{"compound": "4H-SiC", "system": "Cd_C, 4H polytype, hexagonal (h) C site, neutral, 2 unpaired electrons, averaged over directions", "method": "r²SCAN + T-matrix and Boltzmann transport", "remark": "this method missed its lab check; leaves out scattering by the defect's spin or reorientation", "lattice thermal conductivity κL (300 K, 1e17 defects/cm³) [W m⁻¹ K⁻¹]": 425, "lattice thermal conductivity κL (300 K, 1e18 defects/cm³) [W m⁻¹ K⁻¹]": 401, "lattice thermal conductivity at 300 K for a defect concentration of 1 × 10¹⁹ cm⁻³ [W m⁻¹ K⁻¹]": 291, "κL at 300 K with 1 × 10²⁰ defects/cm³ [W m⁻¹ K⁻¹]": 119}
{"compound": "(101)-oriented α-cristobalite SiO2 with a single-silanol surface concentration of 4.9 × 10¹⁴ cm⁻²", "system": "Ru atom (in HORu; bonded to O, and to O of the surface) of the adsorbed product of the step O-Ru(C5H5)* + H2O + H2O → O-Ru(OH)* + CpH + H2O (earlier: RuCp2 binds at O-H and loses Cp as CpH), coverage 0.61 per nm²", "method": "r²SCAN on r²SCAN+rVV10 geometries", "remark": "the product may have lower forms; less sure, as electrons probably drifted into a level that the hole pulls down", "Bader charge of Ru with the core hole (hole charge included) [e]": 1.19, "Ru atomic spin moment (core-hole state) [μ_B]": 2.49, "adsorbate Bader electron gain in the core-hole state (overstates charge transfer)": 0.67}
{"compound": "La2Si2O7 (amorphous)", "system": "reaction La-O + H2 → La-H + H-O of one molecule with one La-O bond, at one 2.43 Å bond picked as typical, with the attacked La bonded to 8 O, and the leaving O to 1 Si and 2 La at angles of 108° and 157° to the bond", "method": "transition-state theory on r²SCAN+rVV10", "remark": "not checked against measurements; a learned potential made the glass; other bonds change too; the search is unsure in glasses with a metal; rough, as the saddle's unstable mode wasn't resolved; the attacked bond doesn't fully break; no tunnelling or back reaction", "log10 of the reaction rate per bond in s⁻¹ at 400 °C, in equilibrium with the gas at 1 bar": -7.6, "log10 of the reaction rate per bond in s⁻¹ at 900 °C, in equilibrium with the gas at 1 bar": -1.8}
{"compound": "NbC", "space_group": "Fm-3m", "system": "interstitial Zn", "method": "PBEsol on r²SCAN geometries", "remark": "not checked against measurements; the ideal crystal is unstable in this method", "solution energy of Zn relative to bulk Zn [eV]": 7.09}
{"compound": "β-Si3N4", "system": "Ir_Si, charge -2, spin 1/2, about C1 symmetry, nucleus: N with 3 Si at 1.73 to 1.78 Å, 3.09 Å from the atom with the most spin", "method": "r²SCAN on HSE06 geometries", "remark": "the ground state is unsure", "¹⁴N nuclear quadrupole coupling constant [MHz]": -2.14, "spin density integrated over the atom's Voronoi cell [electrons]": 0.060}
{"compound": "m-HfO2", "system": "W_Hf-Zr_Hf associate, charge 0, spin 1, about C1 symmetry, nucleus: W with 7 O at 2.02 to 2.20 Å, part of the defect and with the most spin", "method": "DD-PBE0 on HSE06 geometries", "remark": "transition-metal guests' couplings missed their lab check; much of the isotropic part may be the PAW potential's error; the PAW potential made test molecules' isotropic parts too large; the orbital term is left out, and may be large; the isotropic part lacks core polarization", "isotropic hyperfine parameter a for ¹⁸³W [MHz]": -196}
{"compound": "aqueous cleavage of the Ga-O bond of Ga(OH)2(H2O)-OSn(OH)3 (a cluster model of an oxide of In, Ga, Zn or Sn, such as IGZO or ITO) by oxalic acid", "system": "3 further explicit waters, etchant at 1 mol/L, a path on which the metal first binds the new group", "method": "r²SCAN-D4/SMD//B3LYP-D4", "remark": "this method missed its lab check; the change with temperature is unreliable; the metal has fewer neighbors than in many solids, so may react far more easily than its film; the metal may hold too few waters; ωB97M-V's barriers on metals are below measured ones; forms with a further bridge, which can be much lower, were left out", "log10 of the pseudo-first-order Eyring rate constant per bond in s⁻¹ at 80 °C and 1 mol/L etchant": 5.4}
{"compound": "the gas-phase ligand exchange MoCp2Cl2 + SiH3N(CH3)2 → Mo(N(CH3)2)Cp2Cl + SiH3Cl", "method": "transition-state theory with Eckart tunneling on r²SCAN-D4//ωB97X-D3(BJ)", "remark": "not checked against measurements; part of the path wasn't followed, so the barrier may be higher", "log₁₀ of the rate coefficient in cm³ molecule⁻¹ s⁻¹ at 100 °C in the high-pressure limit": -36.9, "log₁₀ of the rate coefficient in cm³ molecule⁻¹ s⁻¹ at 200 °C in the high-pressure limit": -32.7, "log₁₀ of the rate coefficient in cm³ molecule⁻¹ s⁻¹ at 300 °C in the high-pressure limit": -30.0, "log₁₀ of the rate coefficient in cm³ molecule⁻¹ s⁻¹ at 400 °C in the high-pressure limit": -28.1}
{"compound": "HfS2 (P-3m1) with 2.08% of the S sites occupied by N (6.2×10²⁰ cm⁻³)", "system": "bulk layered crystal, periodic array of neutral dopants, at the undoped r2SCAN+rVV10 lattice, no spin-orbit coupling", "method": "HSE06 on r²SCAN+rVV10 geometries", "remark": "not checked against measurements", "E_VBM − EF [eV]": 0.133, "conduction band edge energy measured from the Fermi level [eV]": 2.073}
{"compound": "Zr adatom on Ti(0001)", "method": "DFT (PBEsol)", "remark": "the program warned about an electronic state", "shortest distance to an Ti atom at the transition state of the lowest-barrier hop [Å]": 2.64, "adatom z coordinate at the saddle point of the easiest hop, with the clean surface's topmost atom at z = 0 [Å]": 1.98, "magnitude of the adatom's Hirshfeld spin moment at the transition state of the lowest-barrier hop [μ_B]": 0.15}
{"compound": "Zn2SnO4 (P4122) with Zr on 12.5% of the Zn sites (3.1×10²¹ cm⁻³)", "system": "periodic array of neutral dopants, site beside 4 O, at the undoped r2SCAN lattice, site symmetry 1, no spin-orbit coupling", "method": "HSE06 on r²SCAN geometries", "remark": "not checked against measurements; the host is distorted throughout the cell; another form is close in energy, and other methods may prefer it", "average energy above the valence band maximum of the Zr d level in the conduction band [eV]": 6.45, "onset of the Zr d band within the conduction band, measured from the valence band top [eV]": 5.19, "upper edge of the Zr d level in the conduction band relative to the VBM [eV]": 7.59, "Zr d-level filling in the conduction band [%]": 0.0, "projection of the conduction-band Zr d level onto the Zr atom [%]": 46}
{"compound": "VN", "space_group": "P-6m2, no. 187", "system": "silicon diffusing by the vacancy mechanism, on V's site, paired with a vacancy of V, rich limits set by the pure elements or spontaneous vacancies, ignoring other compounds", "method": "PBEsol on r²SCAN geometries", "remark": "the same calculation in r2SCAN missed its lab check; a structure wasn't relaxed in its final electronic state; diffusion in real samples may be far faster", "Ea for diffusion, equilibrium cv, V-rich [eV]": 7.02, "Ea for diffusion, equilibrium cv, N-rich [eV]": 4.26}